Simulation summary

Compound, Symmetry, System, Functional, Result
Ag2V3S6Te, P-62m, +2.4% uniaxial strain along [1-100], PET-OMat-S (machine-learned potential), strain energy 3.288 meV per atom; uniaxial stress (tension positive) 2.446 GPa
BiAlNi6, Pmm2, -, DFT-PBE, crystal density 9.591 g/cm3; mean nearest-neighbour distance 2.529 Å; lattice parameter along the a axis 4.217 Å; length of lattice vector b 5.358 Å; cell parameter along the c axis 4.507 Å; average of the 12 shortest interatomic distances from the Al site 2.594 Å